Calculated properties

formula & space group & system & method & remark & result \\
\hline
tetragonal HfSiO4 & I41/amd, No. 141 & La–Al complex (La_Hf–Al_Si), charge -1, spin 1/2, about C1 symmetry, nucleus: O with 1 Si at 1.64 Å and 2 Hf at 2.13 to 2.27 Å, 2.59 Å from the atom with the most spin & HSE06 & - & p-orbital spin population in the atom's PAW sphere 0.019 electrons \\
HBr on clean B3 (zinc-blende) ZnS(110) & - & coverage 0.82 per nm², intact & r²SCAN+rVV10 & at best metastable, as a reacted form is lower in r2SCAN+rVV10 & d_min(Br_ads-Zn_surf) 2.79 Å; maximum adsorption-induced Br–H bond length change 0.008 Å \\
reaction NiCp(NO)* → Ni(cyclo[CCHCHCHCH])(NO)* + H* on Si-terminated NiSi2(111) precovered with 2.6 N(CH3)2 per nm² & - & 1.15 nm² cell & harmonic transition-state theory on RPBE//rev-vdW-DF2 & the barrier may be too low, as DFT didn't follow the whole path; may be too fast, as any rise to the separated fragments isn't counted; the reactant is unbound in this method, so this means little & 200 °C forward rate constant, log10(k/s⁻¹) -5.5; 300 °C forward rate constant, log10(k/s⁻¹) -2.3; 400 °C forward rate constant, log10(k/s⁻¹) -0.1 \\
the reaction Ni(tmeda)Cl2(g) + 1/2 N2H4(g) → Ni(s) + tmeda(g) + 1/2 N2(g) + 2 HCl(g) & - & tmeda: tetramethylethylenediamine & RPBE//rev-vdW-DF2 & this method missed its lab check, putting depositions too far uphill & ΔE_elec of reaction 0.12 eV; reaction free energy ΔG(T = 200 °C, p_i = 1 bar for each gas) -1.71 eV; reaction free energy ΔG(T = 300 °C, p_i = 1 bar for each gas) -2.02 eV; reaction free energy ΔG(T = 400 °C, p_i = 1 bar for each gas) -2.33 eV \\
A-La2O3 & - & vacancy–Ge complex (v_O–Ge_La), charge +3, on the O site with 6 La at 2.73 Å and the O site with 4 La at 2.37 to 2.45 Å, atom: O with 1 Ge at 1.78 Å and 3 La at 2.52 to 2.90 Å, 1.8 Å from the defect & r2SCAN & - & ground-state Bader charge of O -1.35 e; change in O Bader charge relative to the perfect crystal 0.02 e \\
ZB InP & - & interstitial O, charge 0, C1 but nearly Cs symmetry, local vibrational mode: the 5th highest of 5 found about its light atoms, in a phonon gap & r2SCAN & the defect has a further local mode, which wasn't calculated & KE(defect O)/KE(mode) 0.44; mode KE fraction on one P (1.58 Å from defect O) 0.23; modal KE fraction (nearby In, higher value of 2) 0.12; mode kinetic energy fraction on the smaller contributor of 2 nearby In atoms 0.11; normalized kinetic energy distribution (KED) weight in the mode for a neighboring In atom 2.06 Å away from the defect's O 0.02; displacement angle θ relative to ⟨100⟩ (defect O) 20 deg \\
amorphous SiO2 with 4.1 OH per nm² & - & band of the Si-O stretch of OH bonded to Si (mixed with the motion of the slab's own bonds; the lower in wavenumber of 2 such; 4 modes per cell) at the reacting site before the step O-H* + SiMe3(OEt) → O-SiMe2(OEt)* + CH4, 1.5 nm² cell & PBEsol & such values missed their lab check in r2SCAN+rVV10; one small patch, and a learned potential made the glass & intensity-weighted harmonic frequency ΣI_iω_i/ΣI_i 944 cm⁻¹ \\
zb-Al0.75Sc0.25N:Zn,Zr with Zn on 8.33% and Zr on 8.33% of cation sites & - & stress-free, one quasi-random Al28Sc12Zr4Zn4N48 cell & LDA & not checked against measurements & total energy relative to the wurtzite structure 99.3 meV per formula unit \\
a-GaZnO (Ga:Zn = 5:1) & - & O atom (bonded to 3 Ga; 3.61 Å from the defect) at interstitial H (charge -1; as a hydroxyl; nearest metals Ga at 2.4 Å, Ga at 2.5 Å, Ga at 2.8 Å, Ga at 3.0 Å and Ga at 3.2 Å) & r2SCAN & not checked against measurements; a learned potential made the glass; metals trap two of the electrons; includes a lasting rearrangement of the glass; without the cell's charged background, about 0.2 eV higher per unit of positive charge; with the core hole its sign may differ & initial-state O 1s core-level shift (CLS) from the mean O binding energy in the defect-free film -0.21 eV; initial-state O 1s core-level shift (CLS) from the same atom's binding energy in the pristine structure -0.07 eV \\
ZnSnO3 in non-crystalline form & - & reaction Zn-O + NH3 → Zn-NH2 + H-O of one molecule with one Zn-O bond, at one 1.91 Å bond picked as typical, with the attacked Zn bonded to 4 O, and the leaving O to 2 Zn and 1 Sn at angles of 103° and 117° to the bond, with the molecule beside it, before it reacts & r²SCAN+rVV10 & a learned potential made the glass; other bonds change too & internuclear distance r between the attacked zinc and the leaving oxygen 3.89 Å; separation between the Zn under attack and the incoming molecule's N 2.00 Å; distance between the attacking molecule's nitrogen and the transferring hydrogen 1.05 Å; distance of the transferred hydrogen atom from the leaving oxygen atom 1.59 Å \\
an O vacancy near the interface of monoclinic ZrO2(001) on amorphous SiO2 & - & 3.5 Å into the monoclinic ZrO2 from interface 2, at a site bonded to 3 Zr & HSE06 & one site in one model; this method missed its lab check & isotropic Zr-91 hyperfine coupling constant of the atom with the largest spin density, charge state +1 -126.1 MHz \\
the reaction Ta(CH3)3Cl2* → Ta(CH3)3Cl* + Cl* on Si-terminated TaSi2(10-12) precovered with 6.5 I per nm² & - & 1.53 nm² cell & harmonic transition-state theory on optB88-vdW//rev-vdW-DF2 & the same calculation in rev-vdW-DF2 missed its lab check on clean surfaces' barriers; the surface itself rearranges; an adsorbed state may be short-lived; the saddle has no imaginary mode on a rigid slab; the layer rearranges into a higher form than its reference, and a lower one may exist; the search may have missed a lower arrangement of the layer; the saddle is mainly another motion than the bond's breaking; may be too fast, as any rise to the separated fragments isn't counted & 200 °C forward rate constant, log10(k/s⁻¹) -9.7; 300 °C forward rate constant, log10(k/s⁻¹) -6.2; 400 °C forward rate constant, log10(k/s⁻¹) -3.9 \\
O dangling bond with two Hf back bonds close to the interface of amorphous HfO2 on monolayer MoS2 & - & 1.2 Å into the amorphous HfO2 from interface 2 & HISS & one site in one model; a metastable level in HSE06; the defect moves or rebonds away from this site; the same calculation in HSE06 missed its lab check & ε(+1/0) − E_VBM (monolayer MoS2) 1.03 eV \\
C-type Y2O3 & - & Co replacing Y, on the Y site with 6 O neighbours at a mean 2.28 Å, net spin 5 μB at charge +3 and 6 μB at charge +2 & HISS & the same atoms are lower as another defect; may be a broken-symmetry spin state; the spin is unsure & configuration coordinate displacement ΔQ for the +3/+2 transition 2.90 amu^½ Å; largest atom displacement on changing charge state, +3/+2 0.18 Å \\
SrNbO3(001)/wz-GaN(0001)/SrNbO3(001) heterostructure in short circuit with NbO2 electrode termination at both interfaces & - & 8 cation planes thick, cubic perovskite SrNbO3 strained to fit the film, single domain & LDA on r²SCAN+rVV10 geometries & the same calculation in r2SCAN+rVV10 missed its lab check; an interface reacted; sensitive to the k-mesh; includes any change in the interface's bonding & switching-induced shift of the electron injection barrier (P away from minus toward the electrode) -0.21 eV \\
reaction Rh(MeCp)(chd)* → Rh(MeCp)* + chd* on Rh(211) precovered with 7.3 CO per nm² & - & 1.78 nm² cell, chd: 1,3-cyclohexadiene & rev-vdW-DF2 & this method missed its lab check on clean surfaces' barriers; the saddle has no imaginary mode on a rigid slab; the layer rearranges into a higher form than its reference, and a lower one may exist; the saddle is mainly another motion than the bond's breaking & activation barrier relative to the adsorbed reactant 1.58 eV; energy of the activated complex relative to the reactant in the gas phase -0.80 eV \\